Calculations on (V_O + H) near the interface of amorphous SiO2 with overlying orthorhombic HfO2(100) (in o-HfO2, 0.3 Å away from interface 1) with HSE06 (remark: one site in one model; the passivant doesn't stay bonded at the defect; its depth differs with its charge; this method missed its lab check) yield an isotropic Hf-177 hyperfine coupling of the atom with the most spin (charge state +2) of 213.1 MHz.